Formula, Space group, System, Theory, Remark, Density of states within about 0.4 eV of the Fermi level [states/eV per atom]
CdO, P3221, on the lattice of HgO, DFT (LDA), doubtful, 0.059